Simulation summary

## CuAl, (110)-oriented slab, film thickness ~10 Å
DFT (r2SCAN) results
vacuum work function: 4.51 eV